Calculated properties

formula & symmetry & theory & result \\
\hline
tetragonal GaTi$_{2}$Hf & P4/mmm & r2SCAN & sizes of spin moments (with spin-orbit coupling, Ti) 0.66 μB \\
cubic AlAuAgY & F$\bar{4}$3m & r2SCAN & formation energy -0.6 eV/atom \\
orthorhombic GaRhRuY$_{2}$ & Imm2 & r2SCAN & field gradient Vzz (Rh) -15.8 ×10²¹ V/m²; field gradient's asymmetry (Rh) 0.65; field gradient Vzz (Ga) 12.3 ×10²¹ V/m²; field gradient's asymmetry (Ga) 0.53; quadrupole coupling size (Ga) 50.7 MHz; highest NQR line (Ga) 26.5 MHz \\
Y4CuAg2Zn & R-3m & r2SCAN & wavelength (dip in reflectance) 410 nm; reflectance (dip in reflectance) 32 % \\